DFT results

Compound  Space group  System  Functional  Remark  Energy of substitution [eV]
A15 Mo₃Si  -  As substitutional on Si (As_Si), substitution level 1/8  PET-OMat-S (machine-learned potential)  -  1.01
rhombohedral CsGeBr₃  R3m  Ga substitutional on Ge (Ga_Ge), substitution level 1/7  PBE+D3(BJ)  doubtful: it includes the strain energy of another functional's geometry  -0.03
Li4PdCdIn2  R3m  Mg substituting for Cd, 1 in 4  PET-MAD-S 1.6 (machine-learned potential)  -  0.33
LaRu2Al2B  P4/mmm  Co substituting for Ru, 1 in 8  PBE  doubtful: it includes the strain energy of another functional's geometry  0.63
W₆RhPt  P4/mmm  Au substitutional on Pt (Au_Pt), substitution level 1/4  PBEsol  -  1.16
Th₂GaH₄  I4/mcm  Sn substitutional on Ga (Sn_Ga), substitution level 1/6  r2SCAN  -  -0.25
A15 Nb₃Ga  Pm-3n  In substitutional on Ga (In_Ga), substitution level 1/8  PBEsol  -  0.83
PdAu  R-3m  Pt substitutional on Pd (Pt_Pd), +1% equibiaxial strain in (0001) ∥ cubic {111}, replacing 1 in every 16  PBEsol  -  0.18